Calculated properties

transition-state theory on r2SCAN+rVV10 gives the etch step (*Ge)(*Si)(*SiCl)SiCl → the surface without it + SiCl2(g) (SiCl2 leaving, with its neighbour's Cl; Ge in place of one of the site's Si neighbours) on Si(100)-(2×1) slab fully Cl-capped at the dimers, one Cl per dimer atom (simulation cell with a 1.18 nm² cross-section parallel to the surface) (remark: this method missed its lab check on barriers; for the first to leave a perfect terrace; the products lie above the transition state) a log10[k(25 °C)/s⁻¹] for crossing the barrier of -67.4, a log10[k(250 °C)/s⁻¹] for crossing the barrier of -32.1 and a log10[k(600 °C)/s⁻¹] for crossing the barrier of -13.2.
transition-state theory on HSE06-D3(BJ)//r2SCAN+rVV10 with a ωB97M-V cluster correction gives the etch step (*O)3Si(CH3) + HF(g) + NH3(g) → (*O)2SiF(CH3) + *OH + NH3(g) (HF breaking the Si-O back bond, with NH3 as the proton's relay) on a-SiO2 with 4.1 Si-CH3 groups/nm² (Si site, reactant r(Si-O) = 1.61, 1.64, 1.66 Å and r(Si-C) = 1.84 Å, rupture of the 1.66 Å bond, A_cell = 1.45 nm²) (remark: r2SCAN+rVV10 missed its lab check on barriers; may include the release of crowding strain; one patch of a glass that a learned potential made; one site of one small amorphous model) a log base 10 of the per-second reaction rate constant of the adsorbed species at 25 °C of 3.9, a log base 10 of the per-second reaction rate constant of the adsorbed species at 250 °C of 7.2 and a log base 10 of the per-second reaction rate constant of the adsorbed species at 600 °C of 8.9.
transition-state theory on RPBE//r2SCAN+rVV10 gives the reaction F* + H* → HF(g) (recombinative desorption) at two bonded surface atoms (Ge-F and Ge-H) on Si(110) with H termination away from the reaction site (cell cross-section 1.25 nm² parallel to the surface) (remark: r2SCAN+rVV10 missed its lab check on barriers) a lg(k/s⁻¹) at 400 °C of -1.2, a lg(k/s⁻¹) at 600 °C of 2.1, a lg(k/s⁻¹) at 800 °C of 4.2 and a lg(k/s⁻¹) at 1000 °C of 5.7.